Simulation summary

According to r2SCAN, Al$_{2}$In$_{3}$Hf$_{3}$ in No. 189 has an ε$_{2}$^inter(3 eV) of 17 and an ε$_{2}$^inter(5 eV) of 10.
At the r2SCAN level, PdMg$_{3}$Sc$_{4}$ in No. 123 shows an ε$_{2}$^inter(3 eV) of 7.4 and an ε$_{2}$^inter(5 eV) of 8.3.
According to r2SCAN, BaCa2Mg in I4/mmm has an ε$_{2}$^inter(0.5 eV) of 85, an ε$_{2}$^inter(0.75 eV) of 35, an ε$_{2}$^inter(1 eV) of 27, an ε$_{2}$^inter(1.25 eV) of 18, an ε$_{2}$^inter(1.5 eV) of 12 and an ε$_{2}$^inter(2 eV) of 4.9.
According to r2SCAN, Nb6CoAs2 in P-62m has an ε$_{2}$^inter(0.5 eV) of 94, an ε$_{2}$^inter(0.75 eV) of 68, an ε$_{2}$^inter(1 eV) of 46, an ε$_{2}$^inter(1.25 eV) of 33, an ε$_{2}$^inter(1.5 eV) of 33 and an ε$_{2}$^inter(2 eV) of 25.